{"formula": "amorphous indium zinc oxide with an atomic In:Zn ratio of 1:5", "case": "O atom (of a hydroxyl; neighbours Zn at 2.04 Å (which has 4 O), Zn at 2.05 Å (4 O), In at 2.14 Å (5 O); H at 0.979 Å; 0.98 Å from the defect) at interstitial H (charge +1; as a hydroxyl; nearest metals In at 2.5 Å, Zn at 2.5 Å, Zn at 2.6 Å, Zn at 2.8 Å and Zn at 2.8 Å), smeared by 1 eV, energy axis anchored to the peak position measured for ZnO", "xc": "r²SCAN with a full core hole", "remark": "such values missed their lab check; a learned potential made the glass; includes a lasting rearrangement of the glass", "oxygen K-edge XAS onset (0.25 Mb cross-section threshold) [eV]": 533.62, "O K-edge XAS centroid (528–548 eV) [eV]": 539.60, "O K-edge XAS peak position (1st of 2 peaks) [eV]": 536.0, "energy of the 2nd of 2 maxima in the oxygen K-edge X-ray absorption spectrum [eV]": 538.6}